{"compound": "MgTe", "space_group": "R-3m", "system": "neutral Te vacancy, 28-atom cell, Mg-rich", "method": "r2SCAN+rVV10", "remark": "doubtful: it includes the strain energy of another functional's geometry", "energy of formation [eV]": 1.65}
{"compound": "intermetallic CaMg6Y2", "space_group": "P-31m, trigonal", "system": "neutral V_Mg, relative to the pure elements, supercell of 54 atoms", "method": "HSE06 hybrid DFT", "remark": "doubtful: it includes the strain energy of another functional's geometry", "energy of formation [eV]": 1.33}
{"compound": "intermetallic MoCuAl2", "space_group": "Cmmm, orthorhombic", "system": "neutral V_Mo, relative to the pure elements, supercell of 32 atoms", "method": "MS-B86bl", "remark": "doubtful: it includes the strain energy of another functional's geometry", "energy of formation [eV]": 1.32}
{"compound": "Cu3VS2Te2", "space_group": "Cmm2", "system": "neutral Cu vacancy (site 1 of 2), 32-atom cell, from the pure elements", "method": "r2SCAN+D3(BJ)", "energy of formation [eV]": 0.98}
{"compound": "gold indium antimonide (Au4In3Sb)", "space_group": "I4/mmm, tetragonal", "system": "neutral Au_Sb, relative to the pure elements, supercell of 32 atoms", "method": "PET-MAD-S 1.6 (machine-learned potential)", "energy of formation [eV]": 0.37}
{"compound": "TiZn6", "space_group": "R-3m", "system": "neutral Zn vacancy (next to 1 Ti and 10 Zn), 28-atom cell, Zn-rich", "method": "r2SCAN meta-GGA", "energy of formation [eV]": 1.03}
{"compound": "CoCuAl3", "space_group": "R3m", "system": "neutral Co vacancy, 35-atom cell, from the pure elements", "method": "HSE06 hybrid DFT", "remark": "doubtful: it includes the strain energy of another functional's geometry", "energy of formation [eV]": 1.83}
{"compound": "ScNi2Si", "space_group": "P63/mmc", "system": "neutral Ni-on-Si antisite, 32-atom cell, from the pure elements", "method": "r2SCAN meta-GGA", "energy of formation [eV]": 2.37}